{"compound": "YCu4Al8", "space_group": "Immm, no. 71", "system": "neutral antisite Y on the Al sublattice (Y_Al) (14-fold site), supercell of 26 atoms", "method": "DFT (PBEsol)", "mean outward shift of the defect site's first shell of neighbours [Å]": 0.058, "largest shift of a host atom [Å]": 0.175}
{"compound": "Al2AsSb", "space_group": "R3m, no. 160", "system": "neutral antisite Al on the As sublattice (Al_As), supercell of 28 atoms", "method": "DFT (PBE)", "mean outward shift of the defect site's first shell of neighbours [Å]": 0.050, "largest shift of a host atom [Å]": 0.109}
{"compound": "Nb2VSi6", "space_group": "C222, no. 21", "system": "neutral Nb monovacancy (v_Nb), supercell of 36 atoms", "method": "DFT (PBEsol)", "mean outward shift of the defect site's first shell of neighbours [Å]": -0.086, "largest shift of a host atom [Å]": 0.180}
{"compound": "MgFeF4", "space_group": "Cmmm, no. 65", "system": "neutral Mg monovacancy (V_Mg), supercell of 24 atoms", "method": "DFT (PBEsol)", "mean outward shift of the defect site's first shell of neighbours [Å]": 0.209, "largest shift of a host atom [Å]": 0.228}
{"compound": "TaWSi4", "space_group": "C2/m, no. 12", "system": "neutral W monovacancy (V_W), supercell of 36 atoms", "method": "r2SCAN meta-GGA", "mean outward shift of the defect site's first shell of neighbours [Å]": -0.042, "largest shift of a host atom [Å]": 0.095}
{"compound": "Mo4S4SeTe3", "space_group": "P3m1, no. 156", "system": "neutral S monovacancy (V_S) (site 1 of 4), supercell of 36 atoms", "method": "r²SCAN+D3(BJ)", "mean outward shift of the defect site's first shell of neighbours [Å]": 0.056, "largest shift of a host atom [Å]": 0.151}
{"compound": "PtPdTe4", "space_group": "P21/c, no. 14", "system": "neutral antisite Te on the Pd sublattice (Te_Pd), supercell of 24 atoms", "method": "rev-vdW-DF2", "mean outward shift of the defect site's first shell of neighbours [Å]": 0.239, "largest shift of a host atom [Å]": 0.261}
{"compound": "In4P2AsSb", "space_group": "Amm2", "system": "neutral In-on-Sb antisite, 32-atom cell", "method": "r2SCAN meta-GGA", "mean outward shift of the defect site's first shell of neighbours [Å]": 0.003, "largest shift of a host atom [Å]": 0.267}
{"compound": "gamma-GaSe", "space_group": "R3m, no. 160", "system": "neutral antisite Se on the Ga sublattice (Se_Ga) (site 1 of 2), biaxial ε∥ = +2% on (0001), 28 atoms/cell", "method": "PBE+D3(BJ)", "mean outward shift of the defect site's first shell of neighbours [Å]": 0.201, "largest shift of a host atom [Å]": 0.465}
{"compound": "Ta3Nb2C5", "space_group": "C2/m", "system": "neutral C vacancy (site 2 of 3), 30-atom cell", "method": "DFT-LDA", "mean outward shift of the defect site's first shell of neighbours [Å]": 0.077, "largest shift of a host atom [Å]": 0.091}
{"compound": "ZnAlInSe4", "space_group": "I-4, no. 82", "system": "neutral antisite Al on the In sublattice (Al_In), supercell of 35 atoms", "method": "r2SCAN meta-GGA", "mean outward shift of the defect site's first shell of neighbours [Å]": -0.182, "largest shift of a host atom [Å]": 0.184}
{"compound": "Ge7Si5", "space_group": "Cm, no. 8", "system": "neutral Si monovacancy (V_Si) (site 4 of 5), supercell of 36 atoms", "method": "DFT (PBE)", "mean outward shift of the defect site's first shell of neighbours [Å]": -0.251, "largest shift of a host atom [Å]": 0.378}